We ran HSE06 on MgCuAs (#129) and found that its net magnetic moment μ is 0.00 μB per atom.

When NaRhSe2 (P-3m1) is calculated with PBEsol, the net magnetic moment μ is 0.00 μB per atom.

When Cs2PtH4 (I4/mmm) is calculated with r2SCAN, the net magnetic moment μ is 0.00 μB per atom.

We ran PBE on rock salt lutetium monotelluride and found that its net magnetic moment μ is 0.00 μB per atom.